Simulation summary

When Sr2Pt3Ga4Al (space group P-4m2) is calculated with DFT (r2SCAN), the spectral reflectance R(λ) at 450 nm is 56 %, the spectral reflectance R(λ) at 550 nm is 58 %, the spectral reflectance R(λ) at 633 nm is 64 % and the spectral reflectance R(λ) at 650 nm is 64 %.
We ran DFT (r2SCAN) on NaLi3Mg4F12 (space group Im-3) and found that its calculated minimum direct band gap is 8.36 eV.
We ran DFT (r2SCAN) on HoRhSi (space group Pnma) and found that its stiffness coefficient c11 is 237 GPa, its stiffness coefficient c12 is 79.5 GPa, its stiffness coefficient c13 is 102 GPa, its stiffness coefficient c22 is 236 GPa, its stiffness coefficient c23 is 118 GPa and its stiffness coefficient c33 is 171 GPa.
When CsScInCl6 (space group P312) is calculated with r2SCAN+rVV10, the ΔE_hull is 118 meV/atom, the crystal binding energy relative to isolated atoms is 3.74 eV atom⁻¹ and the crystallographic density Dx is 2.75 g/cc.
We ran DFT (r2SCAN) on Pt4YGe12 (space group No. 204) and found that its volume per atom is 18.9 Å³ per atom.
When V7Fe6 (space group R-3m) is calculated with DFT (r2SCAN), the V 3d PDOS per atom integrated over occupied states is 3.9, the vanadium 3d band centre (filled states only, Fermi level at zero) is -1.81 eV, the Fe 3d PDOS per atom integrated over occupied states is 6.8 and the iron 3d band centre (filled states only, Fermi level at zero) is -2.62 eV.
We ran hybrid DFT (HSE06) on GST124 (space group No. 55) and found that its calculated bandgap energy is 0.35 eV.
We ran r2SCAN+rVV10 on chromium antimony triselenide (space group No. 11) and found that its volume per atom is 24.2 Å³ per atom.
We ran DFT (r2SCAN) on Pd6Co2Fe (space group No. 12) and found that its formation energy from the elements is -0.05 eV atom⁻¹.
When Zn15Mg2Ca2 (space group No. 166) is calculated with DFT (r2SCAN), the formation energy from the elements is -0.20 eV atom⁻¹.
When ThCu2Si2 (space group I4/mmm) is calculated with DFT (r2SCAN), the Si 3p PDOS per atom integrated over occupied states is 3.1 and the silicon 3p band centre (filled states only, Fermi level at zero) is -3.84 eV.
When FeLa4 (space group No. 43) is calculated with DFT (r2SCAN), the ħω_p is 1.73 eV, the rms electron group velocity at EF is 2.21 ×10⁵ m/s, the figure of merit ρ0λ is 39.0 ×10⁻¹⁶ Ω m², the smallest intraband plasma frequency is 1.66 eV, the ωp,max is 1.82 eV and the product of resistivity and electron mean free path along the most favourable axis is 35.6 ×10⁻¹⁶ Ω m².
When Pd2LaGe3 (space group No. 139) is calculated with DFT (r2SCAN), the formation energy from the elements is -0.69 eV atom⁻¹.
When Cs2ZnCrS4 (space group Fddd) is calculated with hybrid DFT (HSE06), the calculated bandgap energy is 2.43 eV.
When TiNi (space group P31m) is calculated with DFT (r2SCAN), the net spin moment is 0.00 μB per atom.
When TiAl4O8 (space group No. 12) is calculated with DFT (r2SCAN), the bulk/shear modulus ratio is 1.79, the longitudinal wave velocity is 9.55 km/s, the shear-wave speed cs is 5.40 km/s, the Debye velocity is 6.01 km/s, the Debye temperature θD is 826 K and the minimum lattice thermal conductivity is 2.4 W/m·K.